DFT results

At the r2SCAN+rVV10 level, the removal of one surface atom as AuO(g) on initially clean Au(111) after adsorption of 6.9 O atoms per nm² (0.87 nm² cell) (remark: not checked against measurements; a rebuilt layer, which a real surface needn't reach; an upper bound) shows a removal energy (at the easiest site found, with any ligands taken from the surface) of 4.73 eV.
At the r2SCAN on r2SCAN+rVV10 geometries level, a surface O atom (bonded to H and 2 La; 0.2 Å above the adsorbate-free surface's top heavy atom) beside reacted F2 (split into 2 × F (on La)) on hydroxylated hexagonal La2O3(0001), with 10.0 OH per nm² (coverage 0.83 per nm²) (remark: one of several forms of this termination; the surface is metastable, as it has a lower form; other products may be lower) shows a Bader charge of O (ground state) of -1.35 e.
At the DD-r2SCAN level, the indium–niobium complex (In_Hf–Nb_Hf) in baddeleyite-type hafnium dioxide (net spin 1 μB at charge +1 and 0 μB at charge 0) (remark: the host itself traps this carrier about as well) shows a transition level above valence band (+1/0) of 0.89 eV and a transition level below conduction band (+1/0) of 5.69 eV.
According to DD-RSH-CAM, a hydrogen interstitial defect in Ga7AlAs8 (gallium aluminum arsenide) (F-43m, #216) (an ordered alloy) has a distance from the H atom to its nearest neighbour, As (charge +1) of 1.53 Å and a distance from the H atom to its nearest neighbour, Al (charge -1) of 1.72 Å.
According to r2SCAN with a full core hole, an O atom (neighbours Ga at 1.86 Å (which has 4 O), Ga at 1.95 Å (5 O), In at 2.13 Å (6 O)) in In-Ga-O in the amorphous phase (In:Ga at. ratio 1:2) (defect-free, quenched sample 3, 1 eV broadening, energy scale calibrated to ZnO's measured peak) (remark: not checked against measurements; a learned potential made the glass) has a peak cross-section of the O K-edge absorption (1st of 5 peaks) of 1.09 Mb, a peak cross-section of the O K-edge absorption (2nd of 5 peaks) of 0.62 Mb, a peak cross-section of the O K-edge absorption (3rd of 5 peaks) of 0.84 Mb, a peak cross-section of the O K-edge absorption (4th of 5 peaks) of 0.45 Mb and a peak cross-section of the O K-edge absorption (5th of 5 peaks) of 0.47 Mb.
According to r2SCAN+rVV10, the ligand transfer F* + HI → I* + HF, which hands I to a top In atom (originally bonded to 6 F) on InF3(01-12) (1.17 nm² cell) has a Bader charge of the reacting In atom at the transition state of 2.16 e, a Bader charge of the reacting F atom at the transition state of -0.75 e, a Bader charge of the reacting H atom at the transition state of 0.13 e and a Bader charge of the reacting I atom at the transition state of 0.01 e.
According to RPBE on r2SCAN geometries, the recoil ejection of W from the surface of initially bare W(110), then modified (added H: 4.7 per nm²) (kick along the outward normal to the W atom, which has 10 W-W and 2 W-H bonds to the surface and lies 1.11 Å below the highest atom, 0.85 nm² cell at 0 K) (remark: the same calculation in r2SCAN missed its lab check on differences between elements' cohesive energies; the free atom's calculated spin isn't the real one's) has a frozen-atom removal energy (to take neutral W far away with every atom frozen) of 9.59 eV.
At the TASK level, the V_N + 2H defect close to the interface of Si3N4 on the polar faces of GaN (6.0 Å into the GaN from interface 2, the N face, (000-1), of GaN against Si3N4) (remark: one site in one model; a metastable level in HSE06; the same calculation in HSE06 missed its lab check) shows a transition level above valence band of GaN (+1/0) of 3.08 eV and a transition level above valence band of GaN (0/-1) of 2.55 eV.
According to HSE06, an argon interstitial defect in GaAl7N8 (gallium aluminum nitride) (Cm, #8) (an ordered alloy, with the pure elements as reservoirs) (remark: a lower state may be missing; not checked against measurements) has a formation energy with Fermi level in mid gap of 9.78 eV, a most stable charge with Fermi level in mid gap of 0.00 e, a formation energy with Fermi level at valence band top (charge +4) of 6.43 eV, a formation energy with Fermi level at valence band top (charge +2) of 7.38 eV, a formation energy with Fermi level at valence band top (charge +1) of 8.57 eV and a formation energy with Fermi level at valence band top (charge 0) of 9.78 eV.
At the r2SCAN+rVV10 level, the reaction C3H8(g) → CH(CH3)2* + H* (dissociative adsorption; CH(CH3)2 goes to the In adatom and H to the In rest atom) at an adatom and the nearest rest atom (bare In and bare In) on clean InN(0001)-(2×2) surface with In adatoms (1.30 nm² cell) shows a Bader charge of the reacting C atom at the transition state of -0.16 e and a Bader charge of the reacting H atom at the transition state of -0.22 e.
According to r2SCAN+rVV10//rev-vdW-DF2, the reaction Sc(Me-amd)Cp2* → Sc(CH3NC(CH3)NCH2)Cp2* + H* on Al/Sc-terminated Al3Sc(111) precovered with 2.0 Me-amd per nm² (2.03 nm² cell, Me-amd: N,N'-dimethylacetamidinate) (remark: the same calculation in rev-vdW-DF2 missed its lab check on clean surfaces' barriers) has an activation barrier from the adsorbed reactant of 1.46 eV and an energy of the transition state relative to the gas-phase reactant of 0.56 eV.
According to r2SCAN+rVV10//rev-vdW-DF2, the Al(C2H5)3I* → Al(C2H5)3* + I* step on a η2-CuAl(001) slab with Al/Cu termination, Miller indices referred to axes b < c < a (remark: this method puts whole depositions too far uphill) has a reaction energy (each species adsorbed separately) of -0.38 eV.
At the HSE06 level, an arsenic atom occupying an oxygen lattice site in corundum (aluminium oxide) (net spin 1 μB at charge 0 and 0 μB at charge -1) shows a transition level above valence band (0/-1) of 4.64 eV and a transition level below conduction band (0/-1) of 3.48 eV.
According to ωB97M-V/SMD//B3LYP-D4, the wet-etch step in which HF in water breaks the Ge-O bond of Ge(OH)3-OSiH3 (cluster model of the oxide formed on SiGe) (1 further explicit water, etchant at 1 mol/L, associative path) (remark: this method missed its lab check; a structure keeps a stray imaginary mode) has an electronic energy of the first intermediate relative to the separated reactants (adduct) of -51.8 kJ/mol.
At the HSE06 level, a potassium atom occupying a germanium lattice site in α-germanium monoselenide (Pnma, #62) (remark: this charge state isn't settled) shows a distance from the K atom to its nearest neighbour, Se (charge -1) of 3.08 Å and a displacement of the K atom from the lattice site (charge -1) of 0.56 Å.
According to r2SCAN, an O atom (bonded to 2 In and 2 Ga; 3.70 Å from the defect) at an O vacancy (charge +2; the missing O was bonded to 3 In and 1 Ga; nearest metals Ga at 1.8 Å, In at 2.1 Å, In at 2.1 Å, In at 2.6 Å and Ga at 3.8 Å) in In-Ga-O in the amorphous phase (In:Ga at. ratio 2:1) (remark: such values missed their lab check; a learned potential made the glass; includes a lasting rearrangement of the glass) has a quadrupole coupling C_Q of ¹⁷O of -1.39 MHz and a field-gradient asymmetry η of 0.57.
According to LAK on r2SCAN geometries, an O atom (neighbours Ga at 1.82 Å (which has 4 O), Ga at 1.97 Å (4 O), In at 2.10 Å (5 O); 2.28 Å from the defect) at an O vacancy (charge +2; the missing O was bonded to 1 In and 2 Ga; nearest metals Ga at 2.2 Å, In at 2.3 Å, Ga at 2.7 Å, Ga at 2.9 Å and Ga at 3.3 Å) in In-Ga-O in the amorphous phase (In:Ga at. ratio 1:5) (remark: such values missed their lab check; a learned potential made the glass) has a quadrupole coupling C_Q of ¹⁷O of 6.75 MHz and a field-gradient asymmetry η of 0.24.
At the harmonic transition-state theory on r2SCAN+rVV10//rev-vdW-DF2 level, the elementary step PF2* + * → PF* + F* on NiAl(100) with Al termination (remark: the same calculation in rev-vdW-DF2 missed its lab check on barriers; an adsorbate has partly split; further bonds break past the saddle) shows a log10 of the forward rate constant in s⁻¹ (200 °C) of 12.5, a log10 of the forward rate constant in s⁻¹ (300 °C) of 12.6 and a log10 of the forward rate constant in s⁻¹ (400 °C) of 12.7.
At the HSE06 level, Ag on Si's site in 3C-SiC (F-43m) (3C polytype, charge 0, spin 3/2, about Td symmetry, nucleus: Si with 4 C at 1.88 to 1.89 Å, 5.34 Å from the atom with the most spin, mean of 12 alike) (remark: the isotropic part lacks core polarization) shows a principal ²⁹Si hyperfine value (smallest in size) of 0.43 MHz, a principal ²⁹Si hyperfine value (middle in size) of 0.79 MHz and a principal ²⁹Si hyperfine value (largest in size) of 0.86 MHz.
At the TASK level, interstitial O near the a-SiO2/a-InGaZnO4 interface in structure model 2 (6.3 Å into the amorphous InGaZnO4 from interface 2, bonded to 1 Ga + 1 In + 1 Zn at charge +2, bonded to 1 Ga + 1 In + 1 Zn at charge -2) (remark: one site in one model; the defect moves or rebonds away from this site; not converged with the cell's size; its depth differs with its charge; the same calculation in HSE06 missed its lab check) shows an effective correlation energy U (charge -1) of -0.22 eV.
At the ωB97X-D3(BJ) level, the gas-phase silylation Ti(CH3)2Cp2 + SiH4 → Ti(SiH3)(CH3)2Cp + CpH shows a reaction entropy at 298 K and 1 bar of 86.1 J/(mol K) and a zero-point contribution to the reaction enthalpy of -9.9 kJ/mol.
According to RPBE//rev-vdW-DF2, AlH(CH3)2 adsorbed on the PF3-precovered (3.3 nm⁻²), Al/Co-terminated CoAl(110) surface (0.91 nm² cell) (remark: the same calculation in rev-vdW-DF2 missed its lab check on clean surfaces; a pose with a barely broken bond is lower; an adsorbed state may be short-lived; only a state on top of the layer, and a chemisorbed one may have been missed; it may split as it lands) has an adsorption energy (negative if bound) of 0.15 eV.
At the r2SCAN+rVV10 level, the band of the rock of CH3 bonded to Si (the lower in wavenumber of 2 such; one mode per cell) at the reacting site after the step N-H* + SiMe2(NMe2)2 → N-SiMe2(NMe2)* + HNMe2 on β-Si3N4(0001) with NH2 and NH coverages of 6.0 and 6.0 nm⁻² (1.5 nm² cell) (remark: not checked against measurements; the product may have lower forms) shows an infrared intensity (per cell, field normal to the surface) of 0.0 km/mol.
At the DD-r2SCAN level, an osmium atom occupying a gallium lattice site in ZB gallium(III) arsenide (net spin 1 μB at charge 0 and 2 μB at charge -1) (remark: the spin is unsure) shows a transition level above valence band (0/-1) of 1.23 eV and a transition level below conduction band (0/-1) of 0.12 eV.
According to optB88-vdW//rev-vdW-DF2, the reaction Ir(CH2CHCH2)(CO)3* + O* → Ir(CH2CHCH2)(CO)2* + CO2* on Ir(100) (remark: this method puts whole depositions too far uphill) has a reaction energy (each species adsorbed separately) of 0.52 eV.
According to PBEsol on r2SCAN+rVV10 geometries, a free-standing (101) film of 5 cation layers cut from tetragonal (P42/nmc) Hf0.5Zr0.5O2 (indexed on a 3.6 × 3.6 × 5.2 Å cell, Hf and Zr in alternate planes, with 1 HF taken up on each face per 45 Å² cell) (remark: not checked against measurements; the bare film is only metastable) has an energy change from the bare film (per HF taken up, negative if favorable) of -2.220 eV.
At the r2SCAN level, a Zn atom (bonded to 5 O at 1.93 to 2.24 Å) in In-Zn-O in the amorphous phase (In:Zn at. ratio 2:1) (defect-free, quenched sample 7) (remark: such values missed their lab check; a learned potential made the glass) shows a quadrupole coupling C_Q of ⁶⁷Zn of -21.7 MHz and a field-gradient asymmetry η of 0.17.
At the ωB97M-V/SMD//B3LYP-D4 level, the aqueous oxidation of the Si-Ge bond of Si(GeH3)(OH)2-GeH3 (a cluster model of SiGe) by HO2⁻ (2 further explicit waters, etchant at 1 mol/L, multistep oxidation) (remark: this method missed its lab check) shows a Gibbs energy of the reactant complex relative to the separated reactants (25 °C) of -4.8 kJ/mol, a Gibbs energy of the intermediate relative to the separated reactants (adduct, 25 °C) of -6.4 kJ/mol, a Gibbs energy of the second transition state relative to the separated reactants (Ge-O forms, Si-Ge breaks, O-O breaks and H transfer, 25 °C) of 14.5 kJ/mol and a Gibbs energy of the product complex relative to the separated reactants (25 °C) of -472.8 kJ/mol.
According to HISS + transition-state theory with a kT/h prefactor, the Si DB (back-bond neighbors: 1 Ge, 1 O, 1 Si) near the SiO2/strained Si0.5Ge0.5(001) interface (in-plane lattice constant of Si) (0.7 Å into the Si0.5Ge0.5 from interface 2, total charge -1, reaction: Si-H → H in one of that atom's back bonds) (remark: one path at one site in one model; a carrier stays in the bands, so the reacting atoms have another charge; the same calculation in HSE06 missed its lab check) has a log10 of the zero-point-corrected forward rate per second (at 125 °C) of -13.8 and a log10 of the zero-point-corrected forward rate per second (at 400 °C) of -2.6.
According to HSE06 on r2SCAN geometries, an O atom (bonded to 3 Ga at 1.85 to 2.02 Å) in Ga-Zn-O in the amorphous phase (Ga:Zn at. ratio 5:1) (defect-free, quenched sample 3) (remark: such values missed their lab check; a learned potential made the glass) has a quadrupole coupling C_Q of ¹⁷O of 5.02 MHz.
According to rev-vdW-DF2, P at the coincidence interface between Rh(111) and bilayer graphene (one solute atom per 0.81 nm², matched at 13:16 surface cells, rotated by 13.9°, graphene strained by -1.6% and -1.6%) (remark: the same calculation in r2SCAN missed its lab check; an idealized interface, with no sites tried inside the graphene) has a Rice-Wang change in the work of separation per solute atom (negative if embrittling) (solute on the Rh fracture surface) of -0.58 eV.
At the r2SCAN level, a Ga atom (bonded to 5 O; 2.40 Å from the defect) at interstitial H (charge +1; as a hydroxyl; nearest metals Ga at 2.4 Å, Zn at 2.5 Å, Zn at 2.6 Å, Zn at 2.8 Å and Ga at 2.9 Å) in Ga-Zn-O in the amorphous phase (Ga:Zn at. ratio 1:2) (remark: not checked against measurements; a learned potential made the glass; includes a lasting rearrangement of the glass; without the cell's charged background, about 0.2 eV higher per unit of positive charge; with the core hole its sign may differ) shows an initial-state Ga 1s binding-energy shift (relative to its element's mean in the defect-free film) of 0.55 eV and an initial-state Ga 1s binding-energy shift (relative to the same atom without the defect) of 0.11 eV.